Formula; Symmetry; Case; Method; Remark; Result
gas-phase reaction In(OtBu)3 + H2S → In(OtBu)2(SH) + tBuOH; -; -; ωB97M-V//PBE0-D3(BJ); "not checked against measurements; the reactants first form a complex; the barrier from the reactants' complex may be much higher"; "single-step enthalpy barrier at 298 K from separated reactants -43.4 kJ mol⁻¹; Gibbs free energy of activation at 298 K and 1 bar (one step, relative to separated reactants) 2 kJ mol⁻¹; Gibbs free energy of activation at 500 K and 1 bar (one step, relative to separated reactants) 34 kJ mol⁻¹; Gibbs free energy of activation at 700 K and 1 bar (one step, relative to separated reactants) 66 kJ mol⁻¹"
the Al vacancy on Al-terminated C15 Al2Lu(111); -; ideal cut, lowest-energy termination; RPBE; not checked against measurements; 300 °C effective formation energy referred to the bulk crystal at stoichiometry 0.91 eV
dissociative (e,2e) reaction of gas-phase NH2F leading to neutral NHF and the H⁺ ion; -; -; CCSD(T)//ωB97X-D3(BJ); not checked against measurements; thermochemical threshold Eth(0 K) 17.42 eV
OH⁻ formation from LaH2(OH) by gas-phase DEA with loss of neutral LaH2; -; -; ωB97M-V//ωB97X-D3(BJ); not checked against measurements; thermochemical threshold Eth(0 K) 3.82 eV
O6Pb2TiZr; R3m; As on the Pb site, at the 3a Wyckoff position with 9 O nearest neighbours, average distance 2.77 Å; r2SCAN meta-GGA; this charge state isn't settled; "nearest-neighbor As-O distance (charge state -1) 1.88 Å; off-center displacement of As (charge state -1) 0.55 Å"
reaction Ti(N(CH3)2)2(HCl)NCl* → Ti(N(CH3)2)2NCl* + HCl* on N/Ti-terminated TiN(100); -; -; harmonic transition-state theory on RPBE//rev-vdW-DF2; "the barrier may be far too high, as the path may not begin at the reactant's lowest pose; a reactant or product has no intact minimum"; "lg(k_fwd/s⁻¹) at 200 °C 12.0; lg(k_fwd/s⁻¹) at 300 °C 12.3; lg(k_fwd/s⁻¹) at 400 °C 12.6"
amorphous In-Ga-Zn oxide (In:Ga:Zn = 2:1:3); -; "O atom (bonded to 2 In and 1 Zn; 2.83 Å from the defect) at an O vacancy holding one H (charge +1; as H on metal; the missing O was bonded to 2 In and 1 Zn; nearest metals Zn at 1.8 Å, In at 2.0 Å, In at 2.3 Å, In at 3.3 Å and Zn at 3.5 Å)"; HSE06 on r2SCAN geometries; "such values missed their lab check; a learned potential made the glass"; ¹⁷O QCC (C_Q) 5.63 MHz
SrTiO3 (perovskite, 4 f.u. cell, 1 Nb in place of Ti, 1 N in place of O); -; minimum-energy configuration among those examined, symmetry P4, at zero applied stress; r2SCAN+rVV10; not checked against measurements; "average bond length dav of Sr 2.739 Å; smallest nearest-neighbor distance around Sr 2.557 Å; effective CN of Sr atoms 10.9; maximum atomic displacement of Sr relative to its ideal position 0.17 Å; average bond length dav of Ti 1.949 Å; smallest nearest-neighbor distance around Ti 1.850 Å"
Y atom adsorbed on the surface of a freestanding 1T-SnS2 monolayer; -; -; HSE06 hybrid DFT; such sites, shapes and spins missed their lab check; "spin magnetic moment per supercell, charge state +2 1 Bohr magnetons; Y–S bond length to the nearest neighbor (q = +2) 2.54 Å; elevation of the yttrium atom above the sheet's outer plane of atoms with charge +2 1.24 Å; Bader net charge on yttrium in charge state +2 1.95 e; spin magnetic moment per supercell, charge state +1 0.0 Bohr magnetons; Y–S bond length to the nearest neighbor (q = +1) 2.58 Å"
breakup of the free negative ion PbCl4⁻ into PbCl3⁻ and Cl fragments; -; -; ωB97M-V//ωB97X-D3(BJ); not checked against measurements; ΔE_diss(0 K) 1.48 eV
rhombohedral perovskite AlLaO3; -; vacant O site, ground-state configuration in each charge state; DD-r2SCAN; "rough, as the host's stress is far from linear; not checked against measurements"; "pressure dependence of the (+2/+1) level above EV, d(ET − EV)/dP -5 meV/GPa; pressure dependence of the (+2/+1) level depth below EC, d(EC − ET)/dP -3 meV/GPa"
HfO2; Pca21; F–Ti defect pair (F_O–Ti_Hf), ground-state configuration in each charge state; HSE06 hybrid DFT; "the supercell may bias an open shell's anisotropy; not checked against measurements"; "ε(0/-1) − E_VBM at ΔV/V = -1.5% (hydrostatic) 4.971 eV; ε(0/-1) − E_VBM at ΔV/V = +1.5% (hydrostatic) 4.816 eV; ε(0/-1) − E_VBM at -2% biaxial (001) strain 4.989 eV; ε(0/-1) − E_VBM at +2% biaxial (001) strain 4.824 eV; defect level E(0/-1) − Ev, uniaxially stressed along [100] to -1% strain 4.882 eV; defect level E(0/-1) − Ev, uniaxially stressed along [100] to +1% strain 4.894 eV"
aqueous conversion of [Mg(HO2)(H2O)5]⁺ (octahedral, singlet, ligand bound by 1 O, protonated at O) to [Mg(HO2)(H2O)4]⁺ (trigonal bipyramidal, singlet, ligand bound by 1 O, protonated at O); -; "balanced by liquid water; ligand, in any protonation state: peroxide"; ωB97M-V/SMD//B3LYP-D4 with no outer waters; not checked against measurements; change in standard Gibbs free energy at 25 °C 7.9 kJ mol⁻¹
pristine aluminum (111) substrate; -; "C atom (in C8H10O2Ru; bonded to 3 H and C; one of 2 alike) of the adsorbed product of the step Ru(dmbd)(CO)3 → Ru(dmbd)(CO)2* + CO* (dmbd = 2,3-dimethylbutadiene), coverage 0.91 × 10¹⁴ cm⁻²"; RPBE ΔSCF on r2SCAN+rVV10 geometries; "not checked against measurements; the product may have lower forms"; core-level C 1s binding-energy shift (relative to C bonded to 3 H and C in gaseous Ru(dmbd)(CO)3, after adding the adsorbate-free surface's work function) -1.74 eV
a-InGaZnO4; -; "Zn atom (bonded to 5 O; to 4 O without the defect; 3.90 Å from the defect) at interstitial H (charge -1; as a hydroxyl; nearest metals Zn at 2.4 Å, Zn at 2.6 Å, In at 2.8 Å, In at 2.8 Å and In at 2.9 Å)"; r2SCAN meta-GGA; "not checked against measurements; a learned potential made the glass; it may ionize in a larger cell; metals trap two of the electrons, and in HSE06 such forms are almost never as stable as charge +1; without the cell's charged background, about 0.2 eV higher per unit of positive charge; with the core hole its sign may differ"; "Zn 1s BE shift (initial state only) vs. mean Zn BE of the defect-free film -0.21 eV; change in the atom's initial-state Zn 1s binding energy on introducing the defect 0.07 eV"
Ga DB (Sb_2O back-bonded) near Al2O3/GaSb(001) with Ga termination; -; 0.0 Å below interface 1 on the GaSb side, top Al2O3/cation-terminated GaSb(001) interface; TASK; "one site in one model; shallow levels aren't counted"; "energetically favoured charge state with EF at the top of the GaSb valence band 1 e; most stable defect charge when the Fermi energy is at the bottom of the GaSb conduction band -1 e"
ordinary-density a-SiO2 from a bond-switching model, with one extra Ca atom; -; charge state +1, ground-state site in each structural model, averaged over models; r2SCAN meta-GGA; the glass is a bond-switching model; "q_Bader(Ca) 1.45 e; total magnetisation 1 Bohr magnetons"
the gas-phase reaction InMe2(SiH3) → InMe(SiH3) + Me; -; -; a collision-limit estimate on r2SCAN-D4//PBE0-D3(BJ); not checked against measurements; "log₁₀ of the upper-bound high-pressure-limit rate coefficient in s⁻¹ at 200 °C -8.6; log₁₀ of the upper-bound high-pressure-limit rate coefficient in s⁻¹ at 300 °C -4.1; log₁₀ of the upper-bound high-pressure-limit rate coefficient in s⁻¹ at 400 °C -0.9"
HfO4Zr; P-1; P on the Hf site, alloy with an ordered atomic arrangement; r2SCAN with HSE06 band edges; this method missed its lab check on levels; "ZPL (h⁺ capture at q = -1) 2.75 eV; lattice relaxation energy for hole capture by the -1 charge state 1.16 eV; average phonon energy ⟨ħω⟩ for hole trapping at a defect of charge -1 74 meV; lower bound on the electron–phonon coupling strength (Huang–Rhys S) for hole capture at defect charge -1 15.7; classical activation energy for non-radiative capture of a hole by the defect with charge -1 0.54 eV; spectral width of the emission at T = 300 K (h⁺ capture, initial q = -1) 0.73 eV"
180° domain boundary on (31-40) in wurtzite ZnO; -; an IDB* broken by a kink at every 3.5 cells, which steps forward by shifting these kinks along, with both directions across the polar axis strained by -1%; r2SCAN+rVV10; -; "mean bond distance around Zn atoms in the domain interior 1.960 Å; avg. Zn bond length, DW region 1.958 Å; ⟨d(Zn)⟩, saddle point of wall motion 1.956 Å"
reaction Ni(EtCp)* + O* → Ni(cyclo[C(CHCH3)CHCHCHCH])* + OH* on Ni(111); -; -; r2SCAN+rVV10//rev-vdW-DF2; this method puts whole depositions too far uphill; ΔrE for separately adsorbed species 0.08 eV
a-In-Zn-O (cation ratio In:Zn = 2:1); -; O atom (bonded to 3 In and 1 Zn at 1.98 to 2.12 Å), pristine, quenched model 1; HSE06 on r2SCAN geometries; "such values missed their lab check; a learned potential made the glass"; ¹⁷O QCC (C_Q) -1.59 MHz
gaseous SnHF2; -; name: difluorohydridotin; binary-encounter-Bethe (BEB) theory on Hartree-Fock orbitals with an ωB97M-V threshold; not checked against measurements; electron energy at the ionization cross section maximum 92 eV
MoO2I + Cl⁻ channel of DEA to gaseous MoO2ClI; -; -; PBE0-D3(BJ)//ωB97X-D3(BJ); not checked against measurements; thermochemical threshold Eth(0 K) 0.70 eV
2×1-reconstructed Si(100) with both atoms of each dimer terminated by one H apiece; -; "reaction Si(nPr)(OMe)3 → Si(nPr)(OMe)2* + OMe* (opening one of the surface's Si-Si bonds; Si(nPr)(OMe)3 = trimethoxy(propyl)silane), A = 1.18 nm², P = 10 Pa"; transition-state theory on optB88-vdW//r2SCAN+rVV10; "r2SCAN+rVV10 missed its lab check on sticking probabilities; with estimated vibrations"; log10(k/s⁻¹) from the adsorbed state at 250 °C -6.5
surface reaction CH3CN(ads) + O(ads) → CH2CN(ads) + OH(ads) on Mo(110); -; -; r2SCAN+rVV10//rev-vdW-DF2; not checked against measurements; ΔrE for separately adsorbed species 1.35 eV
O-site F dopant in amorphous InGaZnO (In/Ga/Zn = 5/1/6); -; site-averaged; HSE06 hybrid DFT; "a learned potential made the glass; not checked against measurements; some sites trap no further electrons; some of its traps are shallow in r2SCAN, and may ionise in a larger cell"; (1+/1-) transition level below the conduction band -0.93 eV
the gas-phase ion-pair formation e⁻ + MoCpCl(CO)2 → MoCpCl(CO)⁻ + CO⁺ + e⁻; -; -; B2GP-PLYP-D3(BJ)//ωB97X-D3(BJ); "not checked against measurements; a ground state's spin is unsure"; thermochemical threshold Eth(0 K) 14.08 eV
alpha-quartz O2Si; -; F–vacancy defect pair (F_O–Va_Si), charge 0, spin 1/2, about C1 symmetry, nucleus: F with 1 Si at 1.58 Å, part of the defect, 3.15 Å from the atom with the most spin; r2SCAN on HSE06 geometries; -; net unpaired spin inside the atomic Voronoi polyhedron -0.001 electrons
RP Sr4Ti3O10; -; (001) film at +2% biaxial strain, space group Aea2, the ideal Ruddlesden-Popper cell's axes a ≤ b; r2SCAN+rVV10; "not checked against measurements; the cell is polar, so this may be a frozen ferroelectric's response"; ionic contribution to the polarization based on formal charges 16.3 μC/cm²
an intermediate of the gas-phase ligand exchange MoOF4 + Al(CH3)3 → MoO(CH3)F3 + Al(CH3)2F; -; singlet, with both the old and the new bonds; PBE0-D3(BJ)//ωB97X-D3(BJ) (ωB97X-V for some structures); not checked against measurements; relative enthalpy ΔH at 298 K (isolated reactants taken as zero) -65.1 kJ mol⁻¹
[ZnCl2(OH)(H2O)]- (solvent: water); -; tetrahedral, S = 0; B3LYP-D4/C-PCM with 12 explicit outer waters; -; "⟨d(Zn–Cl)⟩ 2.314 Å; mean Zn–O(hydroxo) distance 1.942 Å; mean bond length ⟨Zn–Ow⟩ 2.061 Å; no. of H-bonds donated to outer H₂O 3; number of hydrogen bonds accepted from outer-sphere water molecules 6"